First-principles data

Within HSE06, a nearest-neighbor Al<sub>Hf</sub>–Mg<sub>Hf</sub> pair in ferroelectric orthorhombic HfO<sub>2</sub> (remark: the host may rearrange around Al_Hf–Mg_Hf(0); the host may rearrange around Mg_Hf(0)) is found to have a binding energy of the complex (energy cost of separating the pair) for (Al<sub>Hf</sub>–Mg<sub>Hf</sub>)<sup>×</sup> formed from Al<sub>Hf</sub><sup>×</sup> + Mg<sub>Hf</sub><sup>×</sup> of 1.30 eV. C on Si's site next to C on Si's site in 4H-SiC (P63mc) was studied in r2SCAN, where its binding energy of the complex (energy cost of separating the pair) for (C<sub>Si</sub>–C<sub>Si</sub>)<sup>×</sup> formed from C<sub>Si</sub><sup>×</sup> + C<sub>Si</sub><sup>×</sup> equals -0.06 eV. A nearest-neighbor Sc<sub>Zr</sub>–H<sub>i</sub> pair in monoclinic ZrO<sub>2</sub> was studied in HSE06, where its binding energy of the complex (energy cost of separating the pair) for (Sc<sub>Zr</sub>–H<sub>i</sub>)<sup>•</sup> formed from Sc<sub>Zr</sub><sup>×</sup> + H<sub>i</sub><sup>•</sup> equals 0.25 eV, its binding energy of the complex (energy cost of separating the pair) for (Sc<sub>Zr</sub>–H<sub>i</sub>)<sup>×</sup> formed from Sc<sub>Zr</sub>′ + H<sub>i</sub><sup>•</sup> equals 0.44 eV and its binding energy of the complex (energy cost of separating the pair) for (Sc<sub>Zr</sub>–H<sub>i</sub>)′′ formed from Sc<sub>Zr</sub>′ + H<sub>i</sub>′ equals -0.09 eV. A nearest-neighbor Al<sub>Si</sub>–H<sub>i</sub> pair in alpha-quartz SiO<sub>2</sub> (P3<sub>2</sub>21, #154) was studied in HSE06 (remark: Al_Si–H_i(-2) is lower with its parts further apart), where its binding energy of the complex (energy cost of separating the pair) for (Al<sub>Si</sub>–H<sub>i</sub>)′′ formed from Al<sub>Si</sub>′ + H<sub>i</sub>′ equals -1.08 eV.